{"compound": "Cs7Ni4F15", "space_group": "P21/c", "method": "r²SCAN+U", "first-neighbor distance r(Ni–F) [angstrom]": 1.96, "first-neighbor distance r(Cs–F) [angstrom]": 2.93}
{"compound": "Cs2AuBr7", "space_group": "I4/mmm", "method": "r²SCAN+rVV10 shifted to the HSE06 gap", "long-wavelength refractive index": 2.41, "high-frequency dielectric constant": 5.83, "index of refraction at 589 nm": 3.35, "long-wavelength Δn": 0.240, "optical birefringence at 589 nm": 0.282, "threshold energy for direct absorption of 1 per micrometer [eV]": 2.00}
{"compound": "CaPt2AuO6", "space_group": "Cmmm", "method": "DFT-r2SCAN", "number of 5d electrons per platinum atom in filled states": 7.8, "Pt 5d-band center vs. E_F (occupied states) [eV]": -4.48, "number of 5d electrons per gold atom in filled states": 8.9, "Au 5d-band center vs. E_F (occupied states) [eV]": -5.55, "number of 2p electrons per oxygen atom in filled states": 5.0, "O 2p-band center vs. E_F (occupied states) [eV]": -5.15}
{"compound": "VI2·2H2O", "space_group": "P-1", "method": "r²SCAN+U+rVV10", "hull distance [meV/atom]": 0.0, "ρ [g/cm³]": 3.73, "formation energy per atom including spin-orbit coupling [eV/atom]": -0.998}
{"compound": "CsTlAgBr6", "space_group": "C2", "method": "r²SCAN+rVV10 shifted to the HSE06 gap", "long-wavelength refractive index": 2.06, "high-frequency dielectric constant": 4.24, "index of refraction at 589 nm": 2.31, "long-wavelength Δn": 0.352, "optical birefringence at 589 nm": 0.684, "threshold energy for direct absorption of 1 per micrometer [eV]": 1.31}
{"compound": "Ti4NbRu5", "space_group": "P4/mmm", "method": "DFT-r2SCAN", "unscreened Drude plasma frequency ħω_p [eV]": 3.93, "smallest principal value of unscreened ħω_p [eV]": 2.95, "first (lowest) plasmon energy [eV]": 10.93, "total solar absorptance of an opaque surface [%]": 42, "visible light transmittance of a 10 nm film [%]": 11, "width of the hyperbolic region [eV]": 0.00}
{"compound": "Mn2TaSi", "space_group": "Fm-3m", "method": "DFT-r2SCAN", "CIELAB lightness L*": 78, "CIELAB red-green coordinate a*": 0.00, "b* value": -3, "metric chroma C*_ab": 3}
{"compound": "HfZr2Cu4Si4", "space_group": "Immm", "method": "DFT-r2SCAN", "CIELAB lightness L*": 76, "CIELAB red-green coordinate a*": -1, "b* value": -2, "metric chroma C*_ab": 2}
{"compound": "Ca2Au3Ga4Ge", "space_group": "P-4m2", "method": "DFT-r2SCAN", "ρ [g/cm³]": 8.43}
{"compound": "BaAgB3S6", "space_group": "Cc", "method": "DFT-r2SCAN", "energy offset between the first and second valence bands [eV]": 0.12}
{"compound": "MoO(PO4)", "space_group": "P4/n", "method": "r²SCAN+U+rVV10", "⟨V_Bader⟩(Mo) [Å3]": 9.9, "⟨V_Bader⟩(P) [Å3]": 2.7, "⟨V_Bader⟩(O) [Å3]": 13.4}
{"compound": "K2Si4O9", "space_group": "P63/m", "method": "DFT-r2SCAN", "band gap pressure coefficient [meV/GPa]": 67.7, "calculated derivative of the band gap with respect to ln V [eV]": -6.61, "calculated direct band gap deformation potential ∂E_g,dir/∂ln V [eV]": -6.13, "bulk modulus under hydrostatic loading [GPa]": 97.5}
{"compound": "MgFeF4", "space_group": "C2/c", "method": "r²SCAN+U", "mean Bader effective charge Q_B of Mg [e]": 1.80, "mean Bader effective charge Q_B of Fe [e]": 1.62, "mean Bader effective charge Q_B of F [e]": -0.85}
{"compound": "VPd2Au6", "space_group": "C2/m", "method": "DFT-r2SCAN", "first-neighbor distance r(V–Au) [angstrom]": 2.79, "first-neighbor distance r(Pd–Au) [angstrom]": 2.80, "shortest Au–Au bond length [angstrom]": 2.84}
{"compound": "RbPaCl5", "space_group": "C2/c", "method": "r²SCAN+rVV10", "principal component of the electric field gradient at the rubidium site [×10²¹ V/m²]": -2.41, "η_Q(Rb)": 0.84, "Rb NQCC (absolute value) [MHz]": 7.78, "maximum rubidium nuclear quadrupole resonance (NQR) frequency [MHz]": 4.33}
{"compound": "Ba2LaCu3O6", "space_group": "P4/mmm", "method": "r²SCAN+U", "largest on-site spin moment (sphere-integrated) [Bohr magnetons]": 0.59}
{"compound": "Ba6AgIn5", "space_group": "Cmmm", "method": "DFT-r2SCAN", "mean Bader effective charge Q_B of Ba [e]": 1.12, "mean Bader effective charge Q_B of Ag [e]": -1.07, "mean Bader effective charge Q_B of In [e]": -1.13}
{"compound": "Pd2PtAu9", "space_group": "P4/mmm", "method": "DFT-r2SCAN", "calculated VBM–CBM gap [eV]": 0.00}
{"compound": "La2PtIn", "space_group": "Cmcm", "method": "DFT-r2SCAN", "wavelength of the reflectance dip [nm]": 400, "dip reflectance [%]": 34}
{"compound": "Ta2MoCo9", "space_group": "P4/mmm", "method": "DFT-r2SCAN", "absorption cross section per unit volume of a small sphere in water from 400 to 700 nm [μm²/μm³]": 6.6, "absorption cross section per unit volume of a small sphere in water from 700 to 1350 nm [μm²/μm³]": 2.1}
{"compound": "TaNiSe3", "space_group": "Ama2", "method": "r²SCAN+rVV10", "E_f [eV/atom]": -0.64}
{"compound": "In2HfS3", "space_group": "P21/m", "method": "r²SCAN+rVV10", "N(E_F) [per eV per atom]": 0.019}
{"compound": "Ni2ZnP", "space_group": "Pnma", "method": "DFT-r2SCAN", "E_f [eV/atom]": -0.39}
{"compound": "Ca2Al(OH)6Br·2H2O", "space_group": "P-1", "method": "r²SCAN+rVV10 shifted to the HSE06 gap", "principal refractive index at 589 nm (38° from b)": 1.57, "refractive index (589 nm, 23° from c)": 1.60, "refractive index at 589 nm for light polarized at 3° to a": 1.62}